{"formula": "hydrogen-terminated silicon (100)-(2×1) with one hydrogen atom at each end of every dimer", "case": "gain peak (mostly the rock of CH3 bonded to N; the higher in wavenumber of 2 such) in the infrared difference spectrum (after less before, reacting groups only, field normal to the surface, 20 cm-1 line width) of the step Si-H* + HfCp(NMe2)3 → Si-Hf(C5H5)(NMe2)2* + HNMe2, simulation cell of 1.2 nm²", "xc": "r²SCAN+rVV10", "remark": "not checked against measurements; this method's intensities are noisy on Si and Ge, and weak ones by twofold or more; the product may have lower forms", "IR intensity increase ΔI per cell, as one line of the same peak height [km/mol]": 5.3}
{"formula": "bare Mo(110)", "case": "reaction [C4H10N]* + MoCl5 → Cl* + [C4H10N]MoCl4 at a full inhibitor layer of butylamine (bound by BuNH2 → C4H10N* + ½ H2; 5.9 per nm²), 1.54 nm² cell, gas at 10 Pa", "xc": "transition-state theory on r²SCAN+rVV10", "remark": "not checked against measurements; each molecule is taken to wait as the bound ion; from a constrained structure, not a true saddle; the adsorbed precursor is ionized, so this holds only at about one per cell; the top may be a constrained point on the way into the layer; with estimated vibrations", "Arrhenius Ea of the reaction from the adsorbed state at 400 °C [eV]": 1.89, "log10 of the pre-exponential factor for the reaction from the adsorbed state in s⁻¹ at 400 °C": 12.4, "base-10 logarithm of the unimolecular rate constant from the adsorbed state in s⁻¹ at 400 °C": -1.8}
{"formula": "reaction Al(CH3)(Cp)* → Al(Cp)* + CH3* on Al-terminated Al3Ti(110)", "xc": "optB88-vdW//rev-vdW-DF2", "remark": "this method puts whole depositions too far uphill", "ΔEr (each adsorbed species calculated separately) [eV]": 0.07}
{"formula": "a free-standing (011) film of 8 cation layers cut from polar orthorhombic (Pca21) Hf0.5Zr0.5O2", "case": "polar axis c, Hf and Zr in alternate planes, with 1 × (3 O replaced by 2 N) on each face per 37 Å² cell", "xc": "one-shot HSE06 on r²SCAN+rVV10 orbitals and geometries", "remark": "not checked against measurements", "polymorph energy of the bulk from which the slab was cut, measured from the monoclinic (P21/c) bulk [meV per cation]": 66.1}
{"formula": "interstitial H in amorphous In-Ga-Zn oxide (In:Ga:Zn = 5:1:3)", "case": "168-atom sample no. 3, Fermi level at the conduction band minimum, against ½H2", "xc": "HISS", "remark": "a learned potential made the glass; not checked against measurements; the trap may ionise in a larger cell; includes a lasting rearrangement of the glass", "lowest formation energy over all sites for a hydroxyl next to two trapped electrons at charge -1 [eV]": 0.73}
{"formula": "aqueous Ge-H hydrolysis of the SiGe model cluster Ge(SiH3)2F-H by H2O", "case": "microsolvated by 3 additional waters, in pure water, associative channel", "xc": "ωB97M-V/SMD//B3LYP-D4", "remark": "this method missed its lab check; no saddle was found, so a constrained structure stands in for it", "first transition-state free energy referenced to the reactants at infinite separation (germanium–oxygen bond formation, 25 °C) [kJ/mol]": 23.6}
{"formula": "hydroxylated m-HfO2(-111) with terminal and bridging OH coverages of 2.3 and 2.3 nm⁻²", "case": "surface O atom (bonded to 3 Hf, and to Si of the adsorbate; 1.2 Å below the adsorbate-free surface's top heavy atom) beside intact adsorbed Si(OEt)4, at a coverage of 0.76/nm²", "xc": "HSE06 ΔSCF on r²SCAN+rVV10 geometries", "remark": "its lab check passed, but had no case like this", "O 1s BE (vs. E_vac of the adsorbate-free surface, one-point calibration to experiment) [eV]": 535.46, "O 1s chemical shift referenced to the substrate's own O 1s line [eV]": 0.27}
{"formula": "low-density amorphous InGaZnO4 (5.53 g/cm³)", "case": "O atom (bonded to 2 In, 1 Ga and 1 Zn; to 1 In, 1 Ga and 1 Zn without the defect; 2.89 Å from the defect) at interstitial H (charge -1; as H on metal; nearest metals Zn at 1.6 Å, Zn at 1.7 Å, Zn at 2.5 Å, Zn at 2.9 Å and Zn at 3.1 Å)", "xc": "r²SCAN", "remark": "such values missed their lab check; a learned potential made the glass; usually not the lowest form at this charge; includes a lasting rearrangement of the glass", "¹⁷O NMR quadrupolar coupling parameter C_Q [MHz]": 2.72, "EFG tensor asymmetry": 0.76}
{"formula": "layered hexagonal (held flat) ZnO with Mg on 50% of the cation sites", "case": "clamped to the wurtzite phase's (0001) plane at +3% biaxial strain, one quasi-random Zn24Mg24O48 cell", "xc": "GGA-PBEsol", "remark": "not checked against measurements", "relative energy (wurtzite film = 0) [meV per formula unit]": 33.6}
{"formula": "bare Ru(0001)", "case": "band of the wag of CH2 bonded to C and three Ru (mixed with the twist of CH2 bonded to C and three Ru; antisymmetric deformation of CH3 bonded to C; one mode per cell) at the reacting site before the step Et* + H* → C2H6 (earlier: C2H6 dissociates at a bond to H), 1.0 nm² cell", "xc": "GGA-PBEsol", "remark": "such values missed their lab check in r2SCAN+rVV10", "harmonic frequency ω [cm⁻¹]": 1466}
{"formula": "α-cristobalite SiO2(101) surface with 4.9 single silanol groups per nm²", "case": "band of the bend of OH bonded to Si (the lower in wavenumber of 2 such; one mode per cell) at the reacting site after the step O-HfCl3* + H2O → O-HfCl2(OH)* + HCl (earlier: HfCl4 binds at O-H and loses Cl as HCl), simulation cell of 1.6 nm²", "xc": "rev-vdW-DF2", "remark": "such values missed their lab check in r2SCAN+rVV10; the product may have lower forms; less sure, as it couples to atoms that were held", "harmonic frequency ω [cm⁻¹]": 874}
{"formula": "H interstitial in amorphous In-Ga-Zn-O (In:Ga:Zn = 5:1:6)", "case": "charge -1, with H bonded to Zn at 1.68 Å, In at 1.87 Å, Zn at 2.23 Å, and 2.57 Å from the nearest O", "xc": "r²SCAN", "remark": "a learned potential made the glass; this method's wavenumbers just missed their lab check", "maximum harmonic vibrational wavenumber of H [cm⁻¹]": 1628, "Bader net charge on hydrogen [e]": -0.45}